Computed values

Compound & Space group & Functional & Result \\
\hline
LiBr·H2O & Cmcm & r2SCAN & single-axis rms displacement u$_{rms}$ (Li, 298 K) 0.192 Å; single-axis rms displacement u$_{rms}$ (O, 298 K) 0.138 Å; single-axis rms displacement u$_{rms}$ (H, 298 K) 0.203 Å; single-axis rms displacement u$_{rms}$ (Br, 298 K) 0.137 Å \\
BaPr2CuO5 & P4/mbm & r2SCAN & single-axis rms displacement u$_{rms}$ (Ba, 298 K) 0.091 Å; single-axis rms displacement u$_{rms}$ (Pr, 298 K) 0.064 Å; single-axis rms displacement u$_{rms}$ (Cu, 298 K) 0.066 Å; single-axis rms displacement u$_{rms}$ (O, 298 K) 0.092 Å \\
Eu(OH)Br & C2/m & r2SCAN & single-axis rms displacement u$_{rms}$ (Eu, 298 K) 0.126 Å; single-axis rms displacement u$_{rms}$ (O, 298 K) 0.131 Å; single-axis rms displacement u$_{rms}$ (H, 298 K) 0.213 Å; single-axis rms displacement u$_{rms}$ (Br, 298 K) 0.139 Å \\
Am2Ge2O7 & Fd-3m & r2SCAN & single-axis rms displacement u$_{rms}$ (Am, 298 K) 0.064 Å; single-axis rms displacement u$_{rms}$ (Ge, 298 K) 0.054 Å; single-axis rms displacement u$_{rms}$ (O, 298 K) 0.069 Å \\
tetragonal Cs$_2$RbF$_3$ & #139 & r2SCAN & single-axis rms displacement u$_{rms}$ (Cs, 298 K) 0.148 Å; single-axis rms displacement u$_{rms}$ (Rb, 298 K) 0.160 Å; single-axis rms displacement u$_{rms}$ (F, 298 K) 0.168 Å \\
trigonal CaTaSbO$_6$ & #163 & r2SCAN & single-axis rms displacement u$_{rms}$ (Ca, 298 K) 0.088 Å; single-axis rms displacement u$_{rms}$ (Ta, 298 K) 0.075 Å; single-axis rms displacement u$_{rms}$ (Sb, 298 K) 0.068 Å; single-axis rms displacement u$_{rms}$ (O, 298 K) 0.085 Å \\
orthorhombic CaMnSnO$_4$ & #74 & r²SCAN+U & single-axis rms displacement u$_{rms}$ (Ca, 298 K) 0.085 Å; single-axis rms displacement u$_{rms}$ (Mn, 298 K) 0.089 Å; single-axis rms displacement u$_{rms}$ (Sn, 298 K) 0.070 Å; single-axis rms displacement u$_{rms}$ (O, 298 K) 0.089 Å \\
monoclinic YSeF & #11 & r2SCAN & single-axis rms displacement u$_{rms}$ (Y, 298 K) 0.092 Å; single-axis rms displacement u$_{rms}$ (Se, 298 K) 0.097 Å; single-axis rms displacement u$_{rms}$ (F, 298 K) 0.125 Å \\
BaNp(PO4)2 & C2/c & r2SCAN & single-axis rms displacement u$_{rms}$ (Ba, 298 K) 0.111 Å; single-axis rms displacement u$_{rms}$ (Np, 298 K) 0.074 Å; single-axis rms displacement u$_{rms}$ (P, 298 K) 0.075 Å; single-axis rms displacement u$_{rms}$ (O, 298 K) 0.096 Å \\
monoclinic YPO$_4$·2H$_2$O & #15 & r²SCAN+rVV10 & single-axis rms displacement u$_{rms}$ (Y, 298 K) 0.077 Å; single-axis rms displacement u$_{rms}$ (H, 298 K) 0.161 Å; single-axis rms displacement u$_{rms}$ (P, 298 K) 0.075 Å; single-axis rms displacement u$_{rms}$ (O, 298 K) 0.105 Å \\
monoclinic HfTiO$_4$ & #13 & r2SCAN & single-axis rms displacement u$_{rms}$ (Hf, 298 K) 0.058 Å; single-axis rms displacement u$_{rms}$ (Ti, 298 K) 0.059 Å; single-axis rms displacement u$_{rms}$ (O, 298 K) 0.072 Å \\
cubic Mg$_3$HgTe$_4$ & #215 & r²SCAN+rVV10 & single-axis rms displacement u$_{rms}$ (Mg, 298 K) 0.150 Å; single-axis rms displacement u$_{rms}$ (Hg, 298 K) 0.179 Å; single-axis rms displacement u$_{rms}$ (Te, 298 K) 0.139 Å \\
Na2BaMg(PO4)2 & P-3 & r2SCAN & single-axis rms displacement u$_{rms}$ (Na, 298 K) 0.123 Å; single-axis rms displacement u$_{rms}$ (Ba, 298 K) 0.094 Å; single-axis rms displacement u$_{rms}$ (Mg, 298 K) 0.076 Å; single-axis rms displacement u$_{rms}$ (P, 298 K) 0.069 Å; single-axis rms displacement u$_{rms}$ (O, 298 K) 0.100 Å \\
TiNiSi-type LaPtSn & Pnma & r2SCAN & single-axis rms displacement u$_{rms}$ (La, 298 K) 0.094 Å; single-axis rms displacement u$_{rms}$ (Pt, 298 K) 0.096 Å; single-axis rms displacement u$_{rms}$ (Sn, 298 K) 0.087 Å \\
cubic spinel Zn2GeO4 & Fd-3m & r2SCAN & single-axis rms displacement u$_{rms}$ (Zn, 298 K) 0.076 Å; single-axis rms displacement u$_{rms}$ (Ge, 298 K) 0.059 Å; single-axis rms displacement u$_{rms}$ (O, 298 K) 0.073 Å \\
orthorhombic TaRh$_2$ & #62 & r2SCAN & single-axis rms displacement u$_{rms}$ (Ta, 298 K) 0.063 Å; single-axis rms displacement u$_{rms}$ (Rh, 298 K) 0.068 Å \\
C6H6Li2O6 & C2/m & r²SCAN+rVV10 & single-axis rms displacement u$_{rms}$ (Li, 298 K) 0.133 Å; single-axis rms displacement u$_{rms}$ (H, 298 K) 0.193 Å; single-axis rms displacement u$_{rms}$ (C, 298 K) 0.109 Å; single-axis rms displacement u$_{rms}$ (O, 298 K) 0.132 Å \\
CaHfO3 & R-3 & r2SCAN & single-axis rms displacement u$_{rms}$ (Ca, 298 K) 0.078 Å; single-axis rms displacement u$_{rms}$ (Hf, 298 K) 0.061 Å; single-axis rms displacement u$_{rms}$ (O, 298 K) 0.079 Å \\
AgO & P21/c & r2SCAN & single-axis rms displacement u$_{rms}$ (Ag, 298 K) 0.113 Å; single-axis rms displacement u$_{rms}$ (O, 298 K) 0.109 Å \\
monoclinic Ba$_2$Ir$_3$O$_8$ & #12 & r2SCAN & single-axis rms displacement u$_{rms}$ (Ba, 298 K) 0.092 Å; single-axis rms displacement u$_{rms}$ (Ir, 298 K) 0.072 Å; single-axis rms displacement u$_{rms}$ (O, 298 K) 0.093 Å \\
tetragonal MnHf(AsO$_4$)$_2$ & #119 & r²SCAN+U & single-axis rms displacement u$_{rms}$ (Mn, 298 K) 0.076 Å; single-axis rms displacement u$_{rms}$ (Hf, 298 K) 0.058 Å; single-axis rms displacement u$_{rms}$ (As, 298 K) 0.061 Å; single-axis rms displacement u$_{rms}$ (O, 298 K) 0.088 Å \\
TiFe4Si3 & P4/mmm & r2SCAN & single-axis rms displacement u$_{rms}$ (Ti, 298 K) 0.050 Å; single-axis rms displacement u$_{rms}$ (Fe, 298 K) 0.050 Å; single-axis rms displacement u$_{rms}$ (Si, 298 K) 0.057 Å \\
monoclinic Sr$_2$GdNbO$_6$ & #14 & r2SCAN & single-axis rms displacement u$_{rms}$ (Sr, 298 K) 0.089 Å; single-axis rms displacement u$_{rms}$ (Gd, 298 K) 0.066 Å; single-axis rms displacement u$_{rms}$ (Nb, 298 K) 0.059 Å; single-axis rms displacement u$_{rms}$ (O, 298 K) 0.094 Å \\
orthorhombic KAuS & #63 & r²SCAN+rVV10 & single-axis rms displacement u$_{rms}$ (K, 298 K) 0.169 Å; single-axis rms displacement u$_{rms}$ (Au, 298 K) 0.147 Å; single-axis rms displacement u$_{rms}$ (S, 298 K) 0.160 Å \\